Si: the Si(001) surface with 1 Cl, 1 F and 2 H added, structure e4e2f5 by PBEsol → total energy change from the initial state 0.01 eV